TaMoRuCo5 (Amm2, no. 38)
functional: MACE-MPA-0 (machine-learned potential)
volume: 12.3 Å³/atom